DFT results

c-diindium trioxide, germanium–nitrogen complex (Ge_In–N_O), charge +1, spin 1/2, on the In site with 6 O at a mean 2.18 Å, about C1 symmetry, nucleus: In with 5 O at 2.14 to 2.22 Å and 1 N at 2.21 Å, 2.21 Å from the atom with the most spin / HSE06 (remark: this charge is never the stable one) / quadrupole coupling eQVzz/h of ¹¹⁵In: 132 MHz / field-gradient asymmetry η: 0.75 / net spin on the atom (in its Voronoi cell): -0.006 electrons / net s spin on the atom (in its PAW sphere): -0.006 electrons / net p spin on the atom (in its PAW sphere): -0.005 electrons / net d spin on the atom (in its PAW sphere): 0.001 electrons